{"compound": "H_i in amorphous InGaZnO₄ with a low mass density of 5.24 g/cm³", "method": "HISS", "remark": "a learned potential made the glass; not checked against measurements; some of its traps are shallow in r2SCAN, and may ionise in a larger cell", "standard deviation over sites of the energy as a hydroxyl beside two trapped electrons less that as a hydride (charge -1) [eV]": 0.48}